Calculated properties

1. Y2Si2O7 with an amorphous structure, one He atom, lowest-energy site in one cell, centered 2.51 Å from the nearest atom of the pristine glass, shortest contact He–O 2.54 Å: rev-vdW-DF2 on r2SCAN+rVV10 geometries (remark: not checked against measurements; a learned potential made the glass) ΔE_sol (free gas → dissolved state, negative if exothermic) 0.08 eV